With transition-state theory on HSE06-D3(BJ)//r2SCAN+rVV10, we obtain for the reaction [CH3S]* + HfCl4 → Cl* + [CH3S]HfCl3 at a full inhibitor layer of methanethiol (bound by MeSH + OH* → CH3S* + H2O; 3.3 per nm²), less one molecule per cell, on amorphous HfO2 with 6.7 OH per nm² (1.19 nm² cell, gas at 10 Pa) (remark: not checked against measurements; from a constrained structure, not a true saddle; one patch of a glass that a learned potential made; the true top may be higher; with estimated vibrations) a log10 of the rate constant of the reaction from the adsorbed state in s⁻¹ (250 °C) of 5.5 and a log10 of the reaction probability per collision (250 °C) of -0.2.